Calculated properties

## orthorhombic MgCaAsBr (space group Pmm2)
PBEsol results
remark: without LO-TO splitting
highest-frequency Γ mode without LO–TO splitting: 338 cm⁻¹

## tetragonal SnTiSr₂O₆ (space group P4/mmm)
PBEsol results
calculated direct band gap: 2.350 eV

## InGaCdO4 (space group R3m)
PBE results
conduction-band effective mass: 0.13 mₑ

## rhombohedral PbSi₄C₅ (space group R3m)
PET-OMat-S (machine-learned potential) results
softest optical mode frequency at q = 0 (negative if unstable): 73.14 cm⁻¹

## tetragonal strontium nickel tungstate
PBE+U results
magnetic moment: 0.00 μB per atom

## tetragonal Ru₂PbSrO₆ (space group P4/mmm)
PBE results
a-axis length: 3.978 Å
c-axis length: 7.967 Å
crystal density: 7.812 g/cm3
mean nearest-neighbour distance: 2.151 Å

## rhombohedral Pt₅Ti₅Ge₃Si₂ (space group R3m)
SevenNet-0 (machine-learned potential) results
softest optical mode frequency at q = 0 (negative if unstable): 24.36 cm⁻¹

## tetragonal VTi₃O₈ (space group P4̄m2)
RPBE results
largest atomic spin magnetic moment: 0.982 μB